[scalar-relativistic r2SCAN] isolated neutral Mn–Zn atom pair, lowest-energy electronic solution found, vs. two non-interacting atoms (remark: not checked against measurements): interaction energy (2 Å apart) = 1.334 eV, interaction energy (2.2 Å apart) = 0.603 eV, interaction energy (2.4 Å apart) = 0.252 eV, interaction energy (2.6 Å apart) = 0.008 eV, interaction energy (2.8 Å apart) = -0.100 eV
[DFT (r2SCAN)] 4H-SiC (P63mc), vanadium (V, which isn't a vacancy) on Si's site next to interstitial H, 4H polytype, charge 0, Cs symmetry, local vibrational mode: the highest of 3, mainly a stretch of C-H (remark: rough, as the stretch pulls hard on its neighbours): harmonic wavenumber = 2833 cm-1, harmonic wavenumber (D in place of the defect's H) = 2072 cm-1, harmonic wavenumber (¹³C in place of ¹²C at a C 1.11 Å from the defect's H) = 2826 cm-1